We ran DFT-LDA on Ga2NP [Cm, #8] (remark: doubtful: it includes the strain energy of another functional's geometry) and found that its formation energy from the elements is -0.31 eV per atom. We ran HSE06+D3 on a sheet of InGaS2 [Cm] (3 layers) and found that its theoretical band-gap energy is 2.55 eV.